{"formula": "beryllium-doped wurtzite ZnO (25% of cation sites)", "case": "(0001) film under 0% biaxial strain, one quasirandom Zn36Be12O48 supercell, lowest of the unconstrained polarization-reversal paths found, 48 f.u. reversed", "xc": "r2SCAN+rVV10", "transition-state volume per cation [Å3]": 21.02, "c/a ratio at the saddle point": 1.648, "theoretical band gap (at the transition state) [eV]": 1.9}
{"formula": "wurtzite Zn0.67Mg0.33O with scandium substituted on 8.33% of cation sites and a compensating cation-vacancy concentration of 4.17% of cation sites", "case": "stress-free, one Zn26Mg16Sc4O48 SQS, most favourable unconstrained ferroelectric reversal path identified in a cell of 48 f.u.", "xc": "r2SCAN+rVV10", "transition-state volume per cation [Å3]": 23.49, "c/a ratio at the saddle point": 1.504, "theoretical band gap (at the transition state) [eV]": 2.1}
{"formula": "HfO2 (polar orthorhombic Pca2₁) doped with Sr on 6.25% of the cation sublattice and charge-balanced by vacancies on 3.12% of O sites", "case": "ε = 0% (biaxial), (001) film, Hf30Sr2O62 SQS supercell, uniform P reversal, spacer and polar layers trading places", "xc": "r2SCAN+rVV10", "transition-state volume per cation [Å3]": 33.77, "theoretical band gap (at the transition state) [eV]": 4.5}
{"formula": "polar orthorhombic (Pca21) ZrO2 with Al on 6.25% of the cation sites and compensating vacancies on 1.56% of the O sites, with the dopants filling adjacent cation planes in turn, normal to the polar phase's b axis", "case": "zero stress, Zr30Al2O63 supercell, lowest-energy unconstrained polarization switching path found for 32 formula units", "xc": "r2SCAN+rVV10", "transition-state volume per cation [Å3]": 33.78, "theoretical band gap (at the transition state) [eV]": 4.3}
{"formula": "rock salt Al0.75Sc0.25N with Mg on 8.33% of the cation sites and Zr on 8.33% of the cation sites", "case": "stress-free, one quasi-random Al28Sc12Zr4Mg4N48 cell", "xc": "r2SCAN+rVV10", "volume/cation [Å3]": 19.20}
{"formula": "Ti-doped polar orthorhombic ZrO2 (Pca2₁) with Ti on 12.5% of cation sites", "case": "0% biaxial strain relative to the polar phase's (111) plane, lowest-energy orientation for this phase, one Zr28Ti4O64 SQS cell", "xc": "r2SCAN+rVV10", "volume/cation [Å3]": 33.33, "mean in-plane stress (tensile positive) [GPa]": -0.4}
{"formula": "polar orthorhombic (Pca21) ZrO2 with Ca on 6.25% of the cation sites and Ta on 12.5% of the cation sites", "case": "stress-free, one quasi-random Zr26Ta4Ca2O64 cell, uniform polarization reversal with oxygen crossing the cation planes, through Pbcm", "xc": "r2SCAN+rVV10", "transition-state volume per cation [Å3]": 33.16, "theoretical band gap (at the transition state) [eV]": 3.8}
{"formula": "polar Pca2₁ phase of HfO2 doped with N on 3.12% of anion sites and compensated by vacancies on 1.56% of O sites", "case": "(111) film at 0% biaxial strain, Hf32O61N2 cell, lowest unconstrained path found for polarization reversal in 32 formula units", "xc": "r2SCAN+rVV10", "transition-state volume per cation [Å3]": 33.19, "theoretical band gap (at the transition state) [eV]": 3.8}
{"formula": "polar orthorhombic (Pca21) HfO2 with La on 6.25% of the cation sites and compensating vacancies on 1.56% of the O sites", "case": "(001) film at 0% biaxial strain, one quasi-random Hf30La2O63 cell, uniform polarization reversal with oxygen crossing the cation planes, through Pbcm", "xc": "r2SCAN+rVV10", "transition-state volume per cation [Å3]": 33.17, "theoretical band gap (at the transition state) [eV]": 4.0}
{"formula": "Y–Gd co-doped polar o-phase HfO2 (Pca2_1) with Y on 6.25% and Gd on 6.25% of cation sites, compensated by vacancies on 3.12% of O sites", "case": "stress-free, one Hf28Y2Gd2O62 SQS, most favourable unconstrained ferroelectric reversal path identified in a cell of 32 f.u.", "xc": "r2SCAN+rVV10", "remark": "4f levels left out", "transition-state volume per cation [Å3]": 33.90, "theoretical band gap (at the transition state) [eV]": 4.5}
{"formula": "wurtzite GaN with Zn on 8.33% of the cation sites and Hf on 8.33% of the cation sites", "case": "(0001) film at +2% biaxial strain, one quasi-random Ga40Zn4Hf4N48 cell, lowest unconstrained path found for polarization reversal in 48 formula units", "xc": "r2SCAN+rVV10", "transition-state volume per cation [Å3]": 24.26, "c/a ratio at the saddle point": 1.581, "theoretical band gap (at the transition state) [eV]": 1.8}
{"formula": "wurtzite ZnO with gallium substituted on 12.5% of cation sites and a compensating cation-vacancy concentration of 6.25% of cation sites", "case": "stress-free, one Zn39Ga6O48 SQS, most favourable unconstrained ferroelectric reversal path identified in a cell of 48 f.u.", "xc": "r2SCAN+rVV10", "transition-state volume per cation [Å3]": 23.56, "c/a ratio at the saddle point": 1.577, "theoretical band gap (at the transition state) [eV]": 1.2}
{"formula": "layered hexagonal (held flat) GaN with Gd on 33.3% of the cation sites", "case": "clamped to the wurtzite phase's (0001) plane at -2% biaxial strain, one quasi-random Ga32Gd16N48 cell", "xc": "r2SCAN+rVV10", "volume/cation [Å3]": 28.07, "axial ratio c/a": 1.746, "mean in-plane stress (tensile positive) [GPa]": -8.5}
{"formula": "ZrO2:(Zn,W) in the polar Pca2₁ phase, on 3.12% and 3.12% of cation sites respectively", "case": "stress-free, one Zr30ZnWO64 SQS, most favourable unconstrained ferroelectric reversal path identified in a cell of 32 f.u.", "xc": "r2SCAN+rVV10", "transition-state volume per cation [Å3]": 34.00, "theoretical band gap (at the transition state) [eV]": 3.4}
{"formula": "Ti-doped polar orthorhombic HfO2 (Pca2₁) with Ti on 6.25% of cation sites", "case": "(111) layer under equibiaxial strain of -2%, one Hf30Ti2O64 special quasi-random cell, domain-wall-free switching through Pbcm with oxygen displaced across the cation layers", "xc": "r2SCAN+rVV10", "transition-state volume per cation [Å3]": 31.54, "theoretical band gap (at the transition state) [eV]": 3.5}
{"formula": "Mn-doped zinc-blende ZnO (8.33% of cations replaced)", "case": "zero stress, one Zn44Mn4O48 special quasirandom structure (SQS)", "xc": "r2SCAN+rVV10", "volume/cation [Å3]": 23.61, "total spin moment of the supercell, FM-initialized [μ_B]": 20}
{"formula": "rock salt ZnO with S on 8.33% of the anion sites", "case": "supercell of Zn48O44S4, σij = 0 for all components", "xc": "r2SCAN+rVV10", "volume/cation [Å3]": 20.39}
{"formula": "wurtzite GaN co-doped with Li (8.33% of cation sites) and Ta (8.33% of cation sites)", "case": "cell relaxed to zero stress, single Ga40Li4Ta4N48 SQS, all units switched together via the layered hexagonal phase", "xc": "r2SCAN+rVV10", "transition-state volume per cation [Å3]": 22.44, "c/a ratio at the saddle point": 1.402, "theoretical band gap (at the transition state) [eV]": 1.5}
{"formula": "ZrO2 (polar orthorhombic Pca2₁) doped with Er on 6.25% of the cation sublattice and charge-balanced by vacancies on 1.56% of O sites", "case": "uniform switching through the tetragonal structure, (111) film, ε_biax = -2%, one quasirandom Zr30Er2O63 cell", "xc": "r2SCAN+rVV10", "remark": "4f levels left out", "transition-state volume per cation [Å3]": 33.66, "theoretical band gap (at the transition state) [eV]": 4.0}
{"formula": "polar o-ZrO2 co-doped with cation-site Nb (6.25%) and anion-site N (3.12%)", "case": "stress-free, one SQS (Zr30Nb2O62N2), homogeneous switching, polar layers become spacers and spacers become polar", "xc": "r2SCAN+rVV10", "remark": "the band's highest image may be no saddle; another path to the same state is lower", "transition-state volume per cation [Å3]": 36.51, "theoretical band gap (at the transition state) [eV]": 3.9}
{"formula": "non-polar Pbcn phase of HfO2 with 6.25% of the cations replaced by Al and 3.12% by Mo", "case": "zero stress, one Hf29Al2MoO64 special quasirandom structure (SQS)", "xc": "r2SCAN+rVV10", "volume/cation [Å3]": 35.62}
{"formula": "Al-doped antipolar Pbca ZrO2 (Al on 12.5% of cation sites, compensating vacancies on 3.12% of O sites) with the dopants filling adjacent cation planes normal to the polar-phase c axis one after another", "case": "supercell of Zr28Al4O62, σij = 0 for all components", "xc": "r2SCAN+rVV10", "volume/cation [Å3]": 32.75}
{"formula": "lanthanum and phosphorus co-doped Hf0.5Zr0.5O2, antipolar orthorhombic phase (Pbca), at 9.38% and 9.38% of cation sites, respectively", "case": "zero stress, one Hf13Zr13La3P3O64 special quasirandom structure (SQS)", "xc": "r2SCAN+rVV10", "volume/cation [Å3]": 34.74}
{"formula": "polar orthorhombic (Pca21) HfO2 with Y on 12.5% of the cation sites and compensating vacancies on 3.12% of the O sites, with the dopants filling adjacent cation planes in turn, normal to the polar phase's b axis", "case": "supercell of Hf28Y4O62, σij = 0 for all components", "xc": "r2SCAN+rVV10", "volume/cation [Å3]": 33.73, "mean anion polar displacement (fluorite reference) [Å]": 0.243}
{"formula": "HfO2:La,Si (antipolar Pbca, La = 12.5% of cations, Si = 6.25% of cations, compensating V_O = 3.12% of O sites)", "case": "zero stress, one Hf26La4Si2O62 special quasirandom structure (SQS)", "xc": "r2SCAN+rVV10", "volume/cation [Å3]": 34.21}
{"formula": "HfO2 (polar orthorhombic Pca2₁) doped with Pr on 12.5% of the cation sublattice and charge-balanced by vacancies on 3.12% of O sites", "case": "stress-free, one Hf28Pr4O62 SQS, most favourable unconstrained ferroelectric reversal path identified in a cell of 32 f.u.", "xc": "r2SCAN+rVV10", "remark": "the polar phase is strongly distorted; 4f levels left out", "transition-state volume per cation [Å3]": 34.39, "theoretical band gap (at the transition state) [eV]": 4.2}
{"formula": "polar orthorhombic (Pca21) Hf0.75Zr0.25O2 with Mg on 6.25% of the cation sites and compensating vacancies on 3.12% of the O sites", "case": "stress-free, one quasi-random Hf23Zr7Mg2O62 cell, uniform polarization reversal with the polar and spacer layers swapping roles", "xc": "r2SCAN+rVV10", "transition-state volume per cation [Å3]": 33.24, "theoretical band gap (at the transition state) [eV]": 4.4}
{"formula": "polar orthorhombic (Pca21) Hf0.5Zr0.5O2", "case": "(101) film at +2% biaxial strain, one quasi-random Hf16Zr16O64 cell, uniform polarization reversal through the tetragonal structure", "xc": "r2SCAN+rVV10", "remark": "the tetragonal structure is distorted", "transition-state volume per cation [Å3]": 33.97, "theoretical band gap (at the transition state) [eV]": 4.7}